Computed values

rev-vdW-DF2 predicts that the reaction RhF* + H* → Rh* + HF* on Al/Rh-terminated RhAl(110) (remark: the saddle is only one stage's, and another may be higher; DFT didn't follow the whole path) has a stretched Rh-F bond length in the TS geometry (bond breaking) of 2.06 Å, a F-H separation at the saddle point for the nascent bond of 1.44 Å, a modulus of the imaginary harmonic frequency of the transition structure on a rigid slab of 588 1/cm, a total net Bader charge of the adsorbed species in the TS geometry of -1.10 e and a ΔZPE‡ (forward) of -0.05 eV.